{"compound": "c-[CH(SiCl)CHCHCHCH] adsorbed on NbSi2(10-12) with Si termination", "method": "rev-vdW-DF2", "d(Si_ads–Nb_surf), shortest [Å]": 2.62, "shortest bond from adsorbate Si to surface Si [Å]": 2.76, "d(C_ads–Si_surf), shortest [Å]": 1.95, "d_Cl–Si of the adsorbed species [Å]": 2.20, "d_Si–C of the adsorbed species [Å]": 1.96, "longest carbon-carbon bond length in the adsorbate [Å]": 1.55}
{"compound": "SiH4 on clean Nb(110)", "system": "coverage 0.81 per nm², reacted: split into SiH (on Nb) and 3 × H (on Nb), 3 Si-H bonds opened", "method": "RPBE", "length of the shortest adsorbate-to-surface Si-Nb bond [Å]": 2.48}